First-principles data

PET-OMat-S (machine-learned potential) run on Sn5GeSe6 [C2/m], neutral Sn_Se center (site 1 of 2), 36-atom simulation cell, with respect to the elemental phases (remark: doubtful: the cell's symmetry or starting geometry may have kept it from a lower structure) finished: formation energy E_f = 1.57 eV
LDA run on NbAu4Ag [P4/mmm], (110) surface, 4.1 Å film (remark: doubtful: it includes the strain energy of another functional's geometry) finished: surface energy per unit area = 1.80 J/m²
r²SCAN run on Zr3SiN [Cmcm], Ge_Si center, 1/6 substitution finished: energy of substitution = 0.00 eV
r2SCAN+D3(BJ)-ATM run on (10-10) Ca3Pd2In3Ge surface [P-62m], d_slab = 19.7 Å finished: workfunction = 3.03 eV
MS-B86bl run on Ba2Sr2Zn [I4/mmm] (remark: doubtful: it includes the strain energy of another functional's geometry) finished: E_form = -0.06 eV per atom
MACE-MPA-0 (machine-learned potential) run on PbSnSSe [R-3m] finished: polycrystalline shear modulus in the Voigt-Reuss-Hill approximation = 21.59 GPa, Young's modulus (Voigt–Reuss–Hill average) = 56.32 GPa, elastic stiffness coefficient c11 = 75.53 GPa, elastic stiffness coefficient c12 = 29.00 GPa, elastic stiffness coefficient c13 = 39.35 GPa, elastic stiffness coefficient c33 = 64.88 GPa
HSE06+D3 run on In2AlTeSe2 [Cm] finished: mass density = 4.917 g/cm^3, mean distance to the closest neighbouring atom = 2.614 Å, cell parameter a = 20.96 Å, lattice parameter b = 4.026 Å, lattice constant c = 9.004 Å, β angle of the conventional unit cell = 105.4 °
HSEsol run on (010) Ni5Al surface [Pmmn], d_slab = 11.1 Å (remark: doubtful: it includes the strain energy of another functional's geometry) finished: surface energy per unit area = 2.01 J/m²
TASK run on W2Mo3S9Se, 2D form (remark: doubtful) finished: EA = 3.97 eV
vdW-DF2 run on Sc3Cu7Zn2 [R-3m] finished: density of electronic states g(E) within roughly 0.4 eV on either side of the Fermi level = 0.732 states/eV per atom
HSEsol run on (010) InGaAl3Sb5 surface [Imm2], d_slab = 4.4 Å finished: ionization energy = 5.35 eV
r²SCAN run on MgCd3Cu6Ga2 [P3m1] finished: density of electronic states g(E) within roughly 0.4 eV on either side of the Fermi level = 0.195 states/eV per atom, excess enthalpy over a mechanical mixture of P63/mmc Mg2Cu3Ga and P63/mmc Cd2Cu3Ga = -6.867 meV/atom
LDA run on platinum(IV) selenide, Ga_Pt center in a sheet, 1/12 substitution finished: workfunction = 5.99 eV
r2SCAN+rVV10 run on Nb2WRuO8 [Cmmm] finished: mean atomic volume = 11.3 Å³/atom
HISS+SOC run on IrRh2In3, (010) surface slab, parent-cubic {110} orientation, thickness of about 13 Å, with replacement of the outermost indium by thallium finished: calculated E_g = 0.00 eV
SevenNet-l3i5 (machine-learned potential) run on CsKAs2F8 [C2] finished: mean atomic volume = 20.4 Å³/atom
r²SCAN run on HfFeIn5 [Pmmm], neutral V_Hf center, 28-atom simulation cell, with respect to the elemental phases finished: formation energy E_f = -0.08 eV
PBEsol+DMFT run on (010) Zr2CrN3 surface [Immm], d_slab = 9.0 Å finished: highest long-lived on-site d-electron moment in the paramagnetic (PM) phase = 3.412 μB, maximum instantaneous local moment of a d shell = 3.596 μB
HSE06 run on stannite-type CZGeSe, Sn_Zn center, 1/4 substitution (remark: doubtful: it includes the strain energy of another functional's geometry) finished: energy of substitution = 2.28 eV
PBEsol run on Ta3Si5C8 [Pm], In_Si center (site 3 of 5), 1/10 substitution finished: energy of substitution = 1.49 eV
PBEsol run on (010) strontium metatantalate surface [C2/m], d_slab = 5.8 Å finished: calculated E_g = 4.01 eV; vs experiment: bulk SrTa2O6 (phase not stated): band gap = 4.4 eV (powder)
r2SCAN+rVV10 run on (100) Ni7Ge2Si surface [I4/mmm], d_slab = 7.2 Å finished: workfunction = 4.69 eV
r²SCAN run on Ti3CAsN [P-3m1], neutral C vacancy, 48-atom cell finished: density of electronic states g(E) within roughly 0.4 eV on either side of the Fermi level = 0.412 states/eV per atom
r2SCAN+D3(BJ) run on Bi8TeSe3S2 [Pm] finished: calculated E_g = 0.00 eV
PBEsol run on Zr3C2N [P-3m1] (remark: without LO-TO splitting) finished: highest optical phonon frequency at Γ = 628 cm-1
HSE06 run on (10-11) D019 Ti3Sn surface [P63/mmc], d_slab = 6.9 Å finished: density of electronic states g(E) within roughly 0.2 eV on either side of the Fermi level = 0.680 states/eV per atom
PBEsol run on (001) Ag3In surface [Pmmn], d_slab = 10.2 Å finished: surface energy per unit area = 0.80 J/m²
r²SCAN run on BeCdGeO4 [I-4], Bi_Ge center, 1/5 substitution finished: total spin magnetic moment of the cell = 1 μB, maximum spin magnetic moment on a single atom = 0.174 μB
LDA run on Ti7Al [Fm-3m], neutral V_Ti center (next to 12 Ti), in the aluminum-rich limit, using a cell of 32 atoms finished: formation energy E_f = 1.64 eV
r2SCAN-L run on isoferroplatinum (FePt3), Mo_Pt center, 1/24 substitution (remark: not the ground state; doubtful: it includes the strain energy of another functional's geometry) finished: energy of substitution = -0.11 eV
MACE-MPA-0 (machine-learned potential) run on In3P2As [Cc], (010) surface, 6.3 Å film finished: surface energy per unit area = 0.52 J/m²
r2SCAN+SOC run on MgLaRhGe2 [I-4m2] finished: calculated E_g = 0.00 eV